Simulation summary

At the MS-PBEl level, trigonal Ni3CuAl2 in #156 (+2.4% (11-20) biaxial strain, out-of-plane dimension fixed) shows a density of states within about 0.2 eV of the Fermi energy of 0.749 states/eV per atom.
At the LAK level, rhombohedral YAlCO in #166 ([11-20] axis strained uniaxially by -1.6%) shows a calculated minimum vertical band gap of 1.534 eV.
At the EAM (force field) level, monoclinic Ni3Al5 in #12 (+1.5% (001) biaxial strain) shows a strain-induced change in total energy of 3.977 meV per atom and a mean in-plane stress σ_∥ (positive = tensile) of 3.148 GPa.
At the r2SCAN level, monoclinic Cd3Sn2Se2Te3 in #12 (-1.5% (001) biaxial strain) shows a maximum first-shell bond length around cadmium of 3.107 angstrom and a lattice strain perpendicular to the (001) planes of 1.501 %.
At the HSE06+D3(BJ) level, monoclinic C8H8BrNO2 in #4 shows an average electron effective mass of 3.90 m_0.
At the PET-OMAD-S (machine-learned potential) level, rhombohedral Pb2ZnSnTe4 in #160 shows an average volume per atom of 29.8 Å3/atom.
According to r2SCAN+rVV10, Pt2RhAl3 in P4/mmm (remark: doubtful: it includes the strain energy of another functional's geometry) has a formation energy of -1.03 eV per atom.
At the r2SCAN level, orthorhombic Ta4W3Ru in #69 shows an average volume per atom of 16.6 Å3/atom.
According to r2SCAN, tetragonal Ga2Se2Te in #109 (+1.5% (001) biaxial strain, out-of-plane dimension fixed) (remark: doubtful) has an average electron effective mass of 0.44 m_0.
At the HSE06 level, rhombohedral Au6In in #148 shows an average volume per atom of 18.2 Å3/atom.
According to r2SCAN+D3(BJ), In5Ga3Se7S in P3m1 (+2.4% biaxial strain in the (0001) plane) has an average volume per atom of 28.1 Å3/atom.
At the HSE06 level, trigonal Ge4Si7C in #156 (+1.5% (0001) biaxial strain, out-of-plane dimension fixed) shows a calculated band gap of 0.00 eV.